According to r2SCAN-D4//ωB97X-D3(BJ), the gas-phase negative-ion formation process AuI + e⁻ → I⁻ + Au (remark: not checked against measurements) has a thermochemical onset at 0 K of -0.56 eV.